Computed values

DFT (r2SCAN) predicts that the asymmetric 75° grain boundary (1 -4 2)/(-1 0 6) in L10 TiAl (remark: not checked against measurements; sensitive to the k-points) has a grain boundary energy (γ$_{gb}$) of 1.33 J/m^2.
HSE06 on r2SCAN+rVV10 geometries predicts that P42/nmc tetragonal Hf$_{0.5}$Zr$_{0.5}$O$_{2}$:(Gd,F), Gd on 3.12% of cation sites, F on 1.56% of anion sites (stress-free, one quasi-random Zr16Hf15GdO63F cell) (remark: not checked against measurements; 4f levels left out) has a theoretical band gap E$_{g}$ (counting any defect levels) of 5.91 eV.
PBEsol on r2SCAN geometries predicts that the recoil ejection of SiF from the surface of p(2×2)-reconstructed Si(100) slab (initially adsorbate-free, tilted dimers) with HF added at an areal density of 3.4 nm⁻² (kick along the outward normal to the group SiF as a whole, which has 3 Si-Si bonds to the surface and whose Si lies 1.51 Å below the highest atom, 1.18 nm² cell at 0 K) (remark: the same calculation in r2SCAN missed its lab check on differences between elements' cohesive energies) has an energy to remove a neutral SiF fragment to infinity without any relaxation of 6.39 eV.
harmonic transition-state theory on rev-vdW-DF2 gives the reaction AlCpCl2* → AlCpCl* + Cl* on Al/Co-terminated CoAl(110) (remark: this method missed its lab check on barriers) a log10 of the forward rate coefficient in s⁻¹ at 200 °C of 11.8, a log10 of the forward rate coefficient in s⁻¹ at 300 °C of 11.9, a log10 of the forward rate coefficient in s⁻¹ at 400 °C of 12.0, a base-10 logarithm of the per-site reverse rate constant in s⁻¹ at 300 °C and unit coverages of 10.4 and a common logarithm of the reaction probability per molecule striking the surface from the gas at 300 °C of 0.0.
transition-state theory on ωB97M-V//PBE0-D3(BJ) predicts that the gas-phase reaction SiMe(OMe)3 + NH3 → Si(NH2)(OMe)3 + CH4 (remark: not checked against measurements; the barrier from the reactants' complex may be much higher) has a log10 of the reaction frequency per molecule (s⁻¹) in 100 Pa of co-reactant at 200 °C of -21.6, a log10 of the reaction frequency per molecule (s⁻¹) in 100 Pa of co-reactant at 300 °C of -17.5 and a log10 of the reaction frequency per molecule (s⁻¹) in 100 Pa of co-reactant at 400 °C of -14.6.
optB88-vdW//r2SCAN+rVV10 gives the reaction Mo(CO)6 → Mo(CO)5* + CO at a full inhibitor layer of pivalic acid (bound by tBuCOOH + NH2* → C5H9O2* + NH3; 3.4 per nm²) on a-Si$_{3}$N$_{4}$ with 4.3 NH$_{2}$/nm² and 4.3 NH/nm² (1.16 nm² cell) (remark: not checked against measurements; from a constrained structure, not a true saddle; its edge-sharing tetrahedra may be unusually reactive; one patch of a glass that a learned potential made; the slab has a lower form) a ΔE‡ relative to the separated reactants of 5.53 eV, an E$_{a}$ from the adsorbed state of 6.03 eV and an inhibitor-induced shift in transition-state energy (inhibited minus uninhibited surface, each at its best site) of 5.10 eV.
r2SCAN on r2SCAN+rVV10 geometries gives an N atom (bonded to 2 C and Si, and to Ru of the surface) of intact adsorbed SiH3(NMe2) on (2×2)-O/Ru(0001) (0.25 ML, hcp hollow) (coverage 0.99 per nm²) (remark: at best metastable, as a reacted form is lower) a ground-state Bader charge of N of -1.42 e, a q$_{Bader}$(N) with the core hole (hole charge included) of -1.29 e and a number of electrons gained by the adsorbate on core-hole formation from Bader analysis, which overestimates the charge transfer of 0.39.
PBE0-D3(BJ)//ωB97X-D3(BJ) gives TiCl(OH)$_{3}$ → TiCl(OH)$_{2}$ + OH (gas phase) (remark: not checked against measurements) a bond dissociation energy (BDE) at 0 K of 4.33 eV.